DFT results

PBEsol on r2SCAN geometries run on Y substituted at the Ti position in non-crystalline Ti35Al15N50, site-averaged (remark: not checked against measurements; a learned potential made the glass; only 1 site gave a value; sites were chosen for an easy hop of the host's atom) finished: binding energy to a neighbouring Ti vacancy (positive if they attract) = 1.07 eV
r2SCAN run on P substituted at the Ti position in non-crystalline Ti47N33O20, site-averaged (remark: not checked against measurements; a learned potential made the glass; only 1 site gave a value; sites were chosen for an easy hop of the host's atom) finished: binding energy to a neighbouring Ti vacancy (positive if they attract) = -0.21 eV, activation energy of the vacancy hop relative to Ti's own (barrier difference less binding) = 0.62 eV
r2SCAN run on Bi substituted at the Ti position in non-crystalline TiSi, site-averaged (remark: not checked against measurements; a learned potential made the glass; some hops differ from the host atom's; sites were chosen for an easy hop of the host's atom) finished: binding energy to a neighbouring Ti vacancy (positive if they attract) = 0.17 eV
r2SCAN run on Be on Ti's site in amorphous Ru50Ti50, mean over sites (remark: not checked against measurements; a learned potential made the glass; only 1 site gave a value; sites were chosen for an easy hop of the host's atom) finished: binding energy to a neighbouring Ti vacancy (positive if they attract) = 0.24 eV, barrier to hop into a neighbouring Ti vacancy = 0.96 eV
RPBE on r2SCAN geometries run on Rh on Ti's site in amorphous TiN, mean over sites (remark: not checked against measurements; a learned potential made the glass; only 2 sites gave a value; sites were chosen for an easy hop of the host's atom) finished: binding energy to a neighbouring Ti vacancy (positive if they attract) = -0.28 eV, activation energy of the vacancy hop relative to Ti's own (barrier difference less binding) = -0.49 eV